Calculations on the (11-20) surface of InAlSb2 (R3m) (11.2 Å film) with PBEsol+D3 yield an electron affinity of 4.0 eV.